Calculated properties

Task: estimate the transition-state theory on ωB97M-V//r2SCAN+rVV10 result for the reaction Hf(NMe2)4 → Hf(NMe2)3* + NMe2* (Hf(NMe2)4 = tetrakis(dimethylamido)hafnium) at a full inhibitor layer of aniline (bound by aniline → aniline*; 0.9 per nm²) on Al2O3 (amorphous, 7.2 surface F per nm²) (1.11 nm² cell, gas at 10 Pa) (remark: not checked against measurements; from a constrained structure, not a true saddle; in the adsorbed product the ligand only bridges to the surface; no saddle was found; one patch of a glass that a learned potential made; the product can fall back, so it assumes a further step that takes 1 s; the slab has a lower form; with estimated vibrations).
Answer: log10 of the site-normalized net reaction rate in s⁻¹ at 150 °C, with competing channels neglected 3.9, log10 of the site-normalized net reaction rate in s⁻¹ at 250 °C, with competing channels neglected 2.8 and log10 of the site-normalized net reaction rate in s⁻¹ at 350 °C, with competing channels neglected -0.4

Q: What does transition-state theory on rev-vdW-DF2//r2SCAN+rVV10 give for the reaction [C4H9S]* + Ta(NtBu)(NMe2)3 → NMe2* + [C4H9S]Ta(NtBu)(NMe2)2 (Ta(NtBu)(NMe2)3 = (tert-butylimido)tris(dimethylamido)tantalum) at a full inhibitor layer of butanethiol (bound by BuSH → C4H9S* + ½ H2; 6.1 per nm²), less one molecule per cell, on bare (110) face of tungsten (1.48 nm² cell, gas at 10 Pa) (remark: not checked against measurements; from a constrained structure, not a true saddle; the final products' energy is unknown; the reference layer relaxed to a lower form; with estimated vibrations)?
A: The log10 of the site-normalized net reaction rate in s⁻¹ at 150 °C, with competing channels neglected is -73.8, the log10 of the site-normalized net reaction rate in s⁻¹ at 250 °C, with competing channels neglected is -61.0 and the log10 of the site-normalized net reaction rate in s⁻¹ at 350 °C, with competing channels neglected is -52.3.

Q: What does transition-state theory on HSE06-D3(BJ)//r2SCAN+rVV10 give for the reaction HfCl4 → HfCl3* + Cl* at a full inhibitor layer of butanethiol (bound by BuSH + OH* → C4H9S* + H2O; 5.5 per nm²) on hydroxylated (0001) face of hexagonal wurtzite ZnO with OH in bridging positions at 5.6 groups per nm² (1.44 nm² cell, gas at 10 Pa) (remark: not checked against measurements; a higher saddle may lie on the way; an unconfirmed saddle; in the adsorbed product the ligand only bridges to the surface; other bonds change too; the polar slab has an unscreened field; the product can fall back, so it assumes a further step that takes 1 s; with estimated vibrations)?
A: The log10 of the site-normalized net reaction rate in s⁻¹ at 150 °C, with competing channels neglected is -31.1, the log10 of the site-normalized net reaction rate in s⁻¹ at 250 °C, with competing channels neglected is -27.7 and the log10 of the site-normalized net reaction rate in s⁻¹ at 350 °C, with competing channels neglected is -25.4.

Task: estimate the transition-state theory on rev-vdW-DF2//r2SCAN+rVV10 result for the reaction [C6H12BO2]* + Ru(tmm)(CO)3 → [C6H12BO2]Ru(tmm)(CO)2* + CO (Ru(tmm)(CO)3 = tricarbonyl(trimethylenemethane)ruthenium) at a full inhibitor layer of pinacolborane (bound by HBpin + H* → BC6H12O2* + H2; 1.7 per nm²), less one molecule per cell, on amorphous Si3N4 with 4.3 NH2 and 4.3 NH per nm² (1.16 nm² cell, gas at 10 Pa) (remark: not checked against measurements; its edge-sharing tetrahedra may be unusually reactive; one patch of a glass that a learned potential made; the slab has a lower form; with estimated vibrations).
Answer: log10 of the site-normalized net reaction rate in s⁻¹ at 150 °C, with competing channels neglected -17.6, log10 of the site-normalized net reaction rate in s⁻¹ at 250 °C, with competing channels neglected -14.2 and log10 of the site-normalized net reaction rate in s⁻¹ at 350 °C, with competing channels neglected -11.9

Task: estimate the transition-state theory on rev-vdW-DF2//r2SCAN+rVV10 result for the reaction Ru(cymene)(chd) → Ru(chd)* + cymene* (Ru(cymene)(chd) = (1,3-cyclohexadiene)(p-cymene)ruthenium) at a full inhibitor layer of bis(dimethylamino)dimethylsilane (bound by SiMe2(NMe2)2 → SiC4H12N* + C2H6N*; 1.1 per nm²), less one molecule per cell, on clean TiN(100) (1.78 nm² cell, gas at 10 Pa) (remark: not checked against measurements; a by-product's leaving isn't counted; from a constrained structure, not a true saddle; with estimated vibrations).
Answer: log10 of the site-normalized net reaction rate in s⁻¹ at 150 °C, with competing channels neglected -18.4, log10 of the site-normalized net reaction rate in s⁻¹ at 250 °C, with competing channels neglected -15.4 and log10 of the site-normalized net reaction rate in s⁻¹ at 350 °C, with competing channels neglected -13.3

Task: estimate the transition-state theory on optB88-vdW//r2SCAN+rVV10 result for the reaction AlEt3 → C6H14Al* + H* (by C-H scission; AlEt3 = triethylaluminium) at a full inhibitor layer of aniline (bound by aniline → C6H6N* + ½ H2; 5.4 per nm²) on bare (111) face of copper (1.48 nm² cell, gas at 10 Pa) (remark: not checked against measurements; from a constrained structure, not a true saddle; the final products' energy is unknown; with estimated vibrations).
Answer: log10 of the site-normalized net reaction rate in s⁻¹ at 150 °C, with competing channels neglected -43.6, log10 of the site-normalized net reaction rate in s⁻¹ at 250 °C, with competing channels neglected -35.5 and log10 of the site-normalized net reaction rate in s⁻¹ at 350 °C, with competing channels neglected -29.9

Q: What does transition-state theory on ωB97M-V//r2SCAN+rVV10 give for the reaction O-[C3H9Si]* + Al(iBu)3 → O-Al(iBu)2* + [C3H9Si]iBu (Al(iBu)3 = triisobutylaluminium) at a full inhibitor layer of (dimethylamino)trimethylsilane (bound by SiMe3(NMe2) + H* → SiC3H9* + C2H7N; 2.8 per nm²) on amorphous SiO2 with 4.1 OH per nm² (1.45 nm² cell, gas at 10 Pa) (remark: not checked against measurements; from a constrained structure, not a true saddle; one patch of a glass that a learned potential made; the slab has a lower form; with estimated vibrations)?
A: The log10 of the site-normalized net reaction rate in s⁻¹ at 150 °C, with competing channels neglected is -19.6, the log10 of the site-normalized net reaction rate in s⁻¹ at 250 °C, with competing channels neglected is -16.6 and the log10 of the site-normalized net reaction rate in s⁻¹ at 350 °C, with competing channels neglected is -14.5.

Task: estimate the transition-state theory on rev-vdW-DF2//r2SCAN+rVV10 result for the reaction Ru(EtCp)2 → C14H17Ru* + H* (by C-H scission; Ru(EtCp)2 = bis(ethylcyclopentadienyl)ruthenium) at a full inhibitor layer of (dimethylamino)trimethylsilane (bound by SiMe3(NMe2) → SiC5H14N* + ½ H2; 2.0 per nm²) on bare Rh(111) (0.99 nm² cell, gas at 10 Pa) (remark: not checked against measurements; assumes that the H is carried off; crowded by its periodic images; its electronic state is in doubt; r2SCAN+rVV10's magnetism here may be an artefact; with estimated vibrations).
Answer: log10 of the site-normalized net reaction rate in s⁻¹ at 150 °C, with competing channels neglected -1.3, log10 of the site-normalized net reaction rate in s⁻¹ at 250 °C, with competing channels neglected -1.3 and log10 of the site-normalized net reaction rate in s⁻¹ at 350 °C, with competing channels neglected -1.3

Task: estimate the transition-state theory on HSE06-D3(BJ)//r2SCAN+rVV10 result for the reaction SiH3Cl → SiH3* + Cl* (opening one of the surface's Si-Ge bonds) on Cl-terminated Si0.5Ge0.5(100)-(2×1) (one Cl per dimer atom) (1.22 nm² cell, gas at 10 Pa) (remark: r2SCAN+rVV10 missed its lab check on sticking probabilities; a lower path may exist; one random arrangement of the alloy; the product can fall back, so it assumes a further step that takes 1 s; with estimated vibrations).
Answer: log10 of the site-normalized net reaction rate in s⁻¹ at 150 °C, with competing channels neglected -25.9, log10 of the site-normalized net reaction rate in s⁻¹ at 250 °C, with competing channels neglected -23.1, log10 of the site-normalized net reaction rate in s⁻¹ at 350 °C, with competing channels neglected -21.5 and log10 of the site-normalized net reaction rate in s⁻¹ at 450 °C, with competing channels neglected -20.3

Q: What does transition-state theory on optB88-vdW//r2SCAN+rVV10 give for the reaction MoCl5 → MoCl5* (in which the surface's O-H bond parts) on GaN(0001) surface terminated by OH on three quarters of the top Ga and by H2O on the remaining quarter (1.05 nm² cell, gas at 10 Pa) (remark: r2SCAN+rVV10 missed its lab check on sticking probabilities; a lower, reacted state exists; from a constrained structure, not a true saddle; includes a surface proton's move; the polar slab has an unscreened field; the product can fall back, so it assumes a further step that takes 1 s; the slab has a lower form; with estimated vibrations)?
A: The log10 of the site-normalized net reaction rate in s⁻¹ at 150 °C, with competing channels neglected is -4.9, the log10 of the site-normalized net reaction rate in s⁻¹ at 250 °C, with competing channels neglected is -4.0, the log10 of the site-normalized net reaction rate in s⁻¹ at 350 °C, with competing channels neglected is -4.5 and the log10 of the site-normalized net reaction rate in s⁻¹ at 450 °C, with competing channels neglected is -6.1.

Q: What does transition-state theory on optB88-vdW//r2SCAN+rVV10 give for the reaction O-H* + GaMe3 → O-GaMe2* + CH4 (GaMe3 = trimethylgallium) at a full inhibitor layer of (dimethylamino)trimethylsilane (bound by SiMe3(NMe2) + H* → SiC3H9* + C2H7N; 2.5 per nm²) on a-HfO2 with a surface OH coverage of 6.7 per nm² (1.19 nm² cell, gas at 10 Pa) (remark: not checked against measurements; one patch of a glass that a learned potential made; with estimated vibrations)?
A: The log10 of the site-normalized net reaction rate in s⁻¹ at 150 °C, with competing channels neglected is -1.5, the log10 of the site-normalized net reaction rate in s⁻¹ at 250 °C, with competing channels neglected is -1.9 and the log10 of the site-normalized net reaction rate in s⁻¹ at 350 °C, with competing channels neglected is -2.1.

Q: What does transition-state theory on HSE06-D3(BJ)//r2SCAN+rVV10 give for the reaction C6H11* + H2O → C6H12O + H* at a full inhibitor layer of 3-hexyne (bound by hexyne + H* → C6H11*; 2.7 per nm²) on W native oxide, modeled as a-WO3 with 4.1 OH/nm² (1.46 nm² cell, gas at 10 Pa) (remark: r2SCAN+rVV10 missed its lab check on layers' densities and losses; an approximate top, which may be no true saddle; one patch of a glass that a learned potential made; the loss may only thin the layer; with estimated vibrations)?
A: The log10 of the site-normalized net reaction rate in s⁻¹ at 150 °C, with competing channels neglected is -24.0, the log10 of the site-normalized net reaction rate in s⁻¹ at 250 °C, with competing channels neglected is -18.9, the log10 of the site-normalized net reaction rate in s⁻¹ at 350 °C, with competing channels neglected is -15.5 and the log10 of the site-normalized net reaction rate in s⁻¹ at 450 °C, with competing channels neglected is -13.0.

Task: estimate the transition-state theory on r2SCAN+rVV10 result for the reaction Si-H* + Hf(MeCp)2Me(OMe) → Si-OMe* + HfH(MeCp)2Me (Hf(MeCp)2Me(OMe) = methoxo(methyl)bis(methylcyclopentadienyl)hafnium) on 4H-SiC(0001), with one H on each top Si atom (0.98 nm² cell, gas at 10 Pa) (remark: this method missed its lab check on sticking probabilities; a lower path may exist; on the hexagonally stacked one of this polytype's two terraces; with estimated vibrations).
Answer: log10 of the site-normalized net reaction rate in s⁻¹ at 150 °C, with competing channels neglected -30.2, log10 of the site-normalized net reaction rate in s⁻¹ at 250 °C, with competing channels neglected -25.5, log10 of the site-normalized net reaction rate in s⁻¹ at 350 °C, with competing channels neglected -22.2 and log10 of the site-normalized net reaction rate in s⁻¹ at 450 °C, with competing channels neglected -19.8

Task: estimate the transition-state theory on optB88-vdW//r2SCAN+rVV10 result for the reaction C3H8N* + H2O → NMe3 + OH* at a full inhibitor layer of trimethylamine (bound by NMe3 → C3H8N* + ½ H2; 3.2 per nm²) on bare (0001) face of ruthenium (1.57 nm² cell, gas at 10 Pa) (remark: r2SCAN+rVV10 missed its lab check on layers' densities and losses; includes a rearrangement of the surface; the loss may only thin the layer).
Answer: log10 of the site-normalized net reaction rate in s⁻¹ at 150 °C, with competing channels neglected -3.2, log10 of the site-normalized net reaction rate in s⁻¹ at 250 °C, with competing channels neglected -2.3, log10 of the site-normalized net reaction rate in s⁻¹ at 350 °C, with competing channels neglected -1.7 and log10 of the site-normalized net reaction rate in s⁻¹ at 450 °C, with competing channels neglected -1.2

Task: estimate the transition-state theory on HSE06-D3(BJ)//r2SCAN+rVV10 result for the reaction O-H* + Ru(EtCp)2 → O-Ru(EtCp)* + EtCpH (Ru(EtCp)2 = bis(ethylcyclopentadienyl)ruthenium) at a full inhibitor layer of 3-hexyne (bound by hexyne + H* → C6H11*; 2.8 per nm²), less one molecule per cell, on model of the native oxide film on cobalt, wurtzite CoO(0001) with bridging OH at a surface density of 5.7 nm⁻² (1.40 nm² cell, gas at 10 Pa) (remark: not checked against measurements; with estimated vibrations).
Answer: log10 of the site-normalized net reaction rate in s⁻¹ at 150 °C, with competing channels neglected -28.2, log10 of the site-normalized net reaction rate in s⁻¹ at 250 °C, with competing channels neglected -23.0 and log10 of the site-normalized net reaction rate in s⁻¹ at 350 °C, with competing channels neglected -19.4

Task: estimate the transition-state theory on rev-vdW-DF2//r2SCAN+rVV10 result for the reaction Hf(NEtMe)4 → C12H31HfN4* + H* (by C-H scission, on the surface's metal atoms; Hf(NEtMe)4 = tetrakis(ethylmethylamido)hafnium) on clean c-TaN(100), distorted (1.54 nm² cell, gas at 10 Pa) (remark: this method missed its lab check on sticking probabilities; a structure isn't fully relaxed; its electronic state is in doubt; the ideal slab's distortion is peculiar to this cell; with estimated vibrations).
Answer: log10 of the site-normalized net reaction rate in s⁻¹ at 150 °C, with competing channels neglected 1.6, log10 of the site-normalized net reaction rate in s⁻¹ at 250 °C, with competing channels neglected 3.6, log10 of the site-normalized net reaction rate in s⁻¹ at 350 °C, with competing channels neglected 4.0 and log10 of the site-normalized net reaction rate in s⁻¹ at 450 °C, with competing channels neglected 4.0

Q: What does transition-state theory on r2SCAN+rVV10 give for the reaction Ru(PhEt)* + H2 → Ru(H2)* + PhEt (with the co-reactant's H-H bond parted) on AlN(0001), with NH2 on three in four of the top Al atoms and NH3 on the rest, carrying the product of Ru(PhEt)(Et-chd) → Ru(PhEt)* + Et-chd (1.00 nm² cell, gas at 10 Pa) (remark: not checked against measurements; a higher saddle may lie on the way; a lower path may exist; includes a rearrangement of the surface; the polar slab has an unscreened field; the precursor's own reaction is doubtful)?
A: The log10 of the site-normalized net reaction rate in s⁻¹ at 150 °C, with competing channels neglected is -6.9, the log10 of the site-normalized net reaction rate in s⁻¹ at 250 °C, with competing channels neglected is -4.8, the log10 of the site-normalized net reaction rate in s⁻¹ at 350 °C, with competing channels neglected is -3.3 and the log10 of the site-normalized net reaction rate in s⁻¹ at 450 °C, with competing channels neglected is -2.3.

Task: estimate the transition-state theory on r2SCAN+rVV10 result for the reaction Ru(EtCp)* + H2 → RuH* + EtCpH on amorphous MoO3 with 4.1 OH per nm² (a model of molybdenum's native oxide), carrying the product of O-H* + Ru(EtCp)(NC4H4) → O-Ru(EtCp)* + pyrrole (1.46 nm² cell, gas at 10 Pa) (remark: not checked against measurements; from a constrained structure, not a true saddle; its electronic state is in doubt; one patch of a glass that a learned potential made; the precursor's own reaction is doubtful; with estimated vibrations).
Answer: log10 of the site-normalized net reaction rate in s⁻¹ at 150 °C, with competing channels neglected -22.3, log10 of the site-normalized net reaction rate in s⁻¹ at 250 °C, with competing channels neglected -16.5, log10 of the site-normalized net reaction rate in s⁻¹ at 350 °C, with competing channels neglected -12.6 and log10 of the site-normalized net reaction rate in s⁻¹ at 450 °C, with competing channels neglected -9.7

Q: What does transition-state theory on r2SCAN+rVV10 give for the reaction MoCl5 → MoCl4* + Cl* at a full inhibitor layer of ethanol (bound by EtOH + OH* → C2H5O* + H2O; 4.5 per nm²) on hydroxylated monoclinic ZrO2(-111) with 4.5 bridging OH nm⁻² (1.33 nm² cell, gas at 10 Pa) (remark: not checked against measurements; from a constrained structure, not a true saddle; in the adsorbed product the ligand only bridges to the surface; no saddle was found; the product can fall back, so it assumes a further step that takes 1 s; with estimated vibrations)?
A: The log10 of the site-normalized net reaction rate in s⁻¹ at 250 °C, with competing channels neglected is -3.5, the log10 of the site-normalized net reaction rate in s⁻¹ at 400 °C, with competing channels neglected is -5.8 and the log10 of the site-normalized net reaction rate in s⁻¹ at 550 °C, with competing channels neglected is -7.3.

Q: What does transition-state theory on r2SCAN+rVV10 give for the reaction [C2H5O]* + MoCl5 → Cl* + [C2H5O]MoCl4* at a full inhibitor layer of ethanol (bound by EtOH → C2H5O* + H*; 5.1 per nm²), less one molecule per cell, on bare TiSi2(001) in the C54 phase (1.57 nm² cell, gas at 10 Pa) (remark: not checked against measurements; from a constrained structure, not a true saddle; the product can fall back, so it assumes a further step that takes 1 s; the slab has a lower form; with estimated vibrations)?
A: The log10 of the site-normalized net reaction rate in s⁻¹ at 250 °C, with competing channels neglected is -5.4, the log10 of the site-normalized net reaction rate in s⁻¹ at 400 °C, with competing channels neglected is -3.8 and the log10 of the site-normalized net reaction rate in s⁻¹ at 550 °C, with competing channels neglected is -3.1.

Q: What does transition-state theory on HSE06-D3(BJ)//r2SCAN+rVV10 give for the reaction O-H* + Hf(MeCp)2Me(OMe) → O-Hf(MeCp)2(OMe)* + CH4 (Hf(MeCp)2Me(OMe) = methoxo(methyl)bis(methylcyclopentadienyl)hafnium) on amorphous Si2N2O with 1.7 NH2, 3.4 OH and 3.4 NH per nm² (1.18 nm² cell, gas at 10 Pa) (remark: r2SCAN+rVV10 missed its lab check on sticking probabilities; its edge-sharing tetrahedra may be unusually reactive; one patch of a glass that a learned potential made; the slab has a lower form; with estimated vibrations)?
A: The log10 of the site-normalized net reaction rate in s⁻¹ at 150 °C, with competing channels neglected is -1.1, the log10 of the site-normalized net reaction rate in s⁻¹ at 250 °C, with competing channels neglected is -1.7, the log10 of the site-normalized net reaction rate in s⁻¹ at 350 °C, with competing channels neglected is -2.1 and the log10 of the site-normalized net reaction rate in s⁻¹ at 450 °C, with competing channels neglected is -2.4.

Q: What does transition-state theory on optB88-vdW//r2SCAN+rVV10 give for the reaction N-H* + MoO2Cl2 → N-MoOCl2(OH)* on Si(100)-2×1 fully covered by H–Si–Si–NH2 dimers with the same orientation along the row (1.18 nm² cell, gas at 10 Pa) (remark: r2SCAN+rVV10 missed its lab check on sticking probabilities; a spin crossing wasn't calculated; other bonds change too; the product can fall back, so it assumes a further step that takes 1 s; the saddle may be that of another motion)?
A: The log10 of the site-normalized net reaction rate in s⁻¹ at 150 °C, with competing channels neglected is -6.8, the log10 of the site-normalized net reaction rate in s⁻¹ at 250 °C, with competing channels neglected is -5.4, the log10 of the site-normalized net reaction rate in s⁻¹ at 350 °C, with competing channels neglected is -4.5 and the log10 of the site-normalized net reaction rate in s⁻¹ at 450 °C, with competing channels neglected is -4.4.

Q: What does transition-state theory on r2SCAN+rVV10 give for the reaction O-[C5H13O2Si]* + MoCl5 → O-MoCl4* + [C5H13O2Si]Cl at a full inhibitor layer of trimethoxy(propyl)silane (bound by Si(nPr)(OMe)3 + H* → SiC5H13O2* + CH4O; 1.6 per nm²), less one molecule per cell, on a-Ta2O5 with a surface OH coverage of 4.7 per nm² (1.27 nm² cell, gas at 10 Pa) (remark: not checked against measurements; a higher saddle may lie on the way; from a constrained structure, not a true saddle; one patch of a glass that a learned potential made; other bonds change too; the slab has a lower form; with estimated vibrations)?
A: The log10 of the site-normalized net reaction rate in s⁻¹ at 250 °C, with competing channels neglected is -15.9, the log10 of the site-normalized net reaction rate in s⁻¹ at 400 °C, with competing channels neglected is -12.3 and the log10 of the site-normalized net reaction rate in s⁻¹ at 550 °C, with competing channels neglected is -10.2.

Task: estimate the transition-state theory on rev-vdW-DF2//r2SCAN+rVV10 result for the reaction MoO2Br* + H2 → MoHO2* + HBr on Cu2O(100) with 5.6 μ-OH/nm² (a copper native-oxide model) bearing the O-MoO2Br* product of O-H* + MoO2Br2 → O-MoO2Br* + HBr (1.43 nm² cell, gas at 10 Pa) (remark: not checked against measurements).
Answer: log10 of the site-normalized net reaction rate in s⁻¹ at 150 °C, with competing channels neglected -13.5, log10 of the site-normalized net reaction rate in s⁻¹ at 250 °C, with competing channels neglected -10.4, log10 of the site-normalized net reaction rate in s⁻¹ at 350 °C, with competing channels neglected -8.3 and log10 of the site-normalized net reaction rate in s⁻¹ at 450 °C, with competing channels neglected -6.8

Q: What does transition-state theory on r2SCAN+rVV10 give for the reaction [C8H18O3P]* + Mo(CO)6 → [C8H18O3P]Mo(CO)5* + CO at a full inhibitor layer of octylphosphonic acid (bound by OctPO3H2 → PC8H18O3* + ½ H2; 5.9 per nm²) on bare (110) face of molybdenum (1.54 nm² cell, gas at 10 Pa) (remark: not checked against measurements; from a constrained structure, not a true saddle; the final products' energy is unknown; with estimated vibrations)?
A: The log10 of the site-normalized net reaction rate in s⁻¹ at 150 °C, with competing channels neglected is -138.7, the log10 of the site-normalized net reaction rate in s⁻¹ at 250 °C, with competing channels neglected is -112.9 and the log10 of the site-normalized net reaction rate in s⁻¹ at 350 °C, with competing channels neglected is -95.3.